First-principles data

[r²SCAN] Zn₂AgLi₃Ge₂O₈ (P222): calculated electronic band gap = 1.61 eV
[HSE] ZnMg₂Te₃ (Cmc2₁): calculated electronic band gap = 2.95 eV